Calculated properties

Compound  Symmetry  Case  Method  Remark  γ_surf [J m-2]
tetragonal Ag₂CuTaTe₄(100)  P4̄2m  -  r2SCAN  -  0.3
InBr  Cmcm  (101) surface  r2SCAN  -  0.1
tetragonal Hf₃Ge(120)  P4₂/n  -  r2SCAN  -  1.9
rhombohedral La₁₆Al₁₅SbO₄₈(011̄2)  R3  -  r2SCAN  may be polar  1.6
tetragonal Ca₆CBi₂(110)  P4/mmm  -  r2SCAN  -  0.7
trigonal Mg₆Cd₂SeS₇(101̄0)  P3m1  -  r2SCAN  -  0.6
orthorhombic Y₂GeO₅(110)  Pnma  -  r2SCAN  -  1.0
tetragonal Be₂Si₇S₁₆(101)  I4̄2m  -  r2SCAN  -  0.1
triclinic Mg₂TiO₃(23̄2)  P1̄  -  r2SCAN  -  1.2
Ti3SiB4  P-6m2  (10-13) surface  PBEsol  -  3.0
trigonal Ga₂HfS₄(101̄6)  P3m1  -  r2SCAN+rVV10  may be polar  0.7
tetragonal CsTaW₂N₆(103)  I4₁/amd  -  r2SCAN  may be polar  1.5
monoclinic Ca₃La₇Ce₃N₁₃(104̄)  Cm  -  r2SCAN  may be polar  0.8
Ta2NiBe3  R-3m  (11-23) surface  r2SCAN  -  2.8
orthorhombic LiMg₂AlO₄(100)  Cmmm  -  r2SCAN+rVV10  -  1.3
orthorhombic CsGaOF₂(130)  Pbcm  -  r2SCAN  -  0.2